Computed values

methyl-terminated amorphous SiO$_2$ with residual OH (2.8 Si-CH$_3$ and 1.4 OH per nm²), a model of SiOCH, reaction O-H* + RuCp2 → O-Ru(C5H5)* + CpH (RuCp2 = bis(cyclopentadienyl)ruthenium) at a full inhibitor layer of butylphosphonic acid (bound by BuPO3H2 + OH* → PC4H10O3* + H2O; 0.7 per nm²), surface cell area 1.45 nm² by rev-vdW-DF2//r²SCAN+rVV10 (remark: not checked against measurements; one patch of a glass that a learned potential made; the slab may have a lower form) -> TS energy relative to separated reactants 1.77 eV, barrier height measured from the adsorbed state 2.43 eV, ΔE‡ shift of the TS level by the inhibitor (inhibited − uninhibited, best site on each) 0.40 eV, E(adsorbed products) − E(separated reactants) 1.02 eV, reaction energy to the fully separated products, referenced to the separated reactants 2.57 eV
amorphous Si3N4 with 4.3 NH2 and 4.3 NH per nm², reaction N-[C2H6ClSi]* + HfCl4 → N-HfCl3* + [C2H6ClSi]Cl at a full inhibitor layer of dichlorodimethylsilane (bound by SiMe2Cl2 + H* → SiC2H6Cl* + HCl; 2.6 per nm²), 1.16 nm² cell by HSE06-D3(BJ)//r²SCAN+rVV10 (remark: not checked against measurements; a higher saddle may lie on the way; its edge-sharing tetrahedra may be unusually reactive; one patch of a glass that a learned potential made; the slab has a lower form) -> TS energy relative to separated reactants 2.29 eV, barrier height measured from the adsorbed state 3.04 eV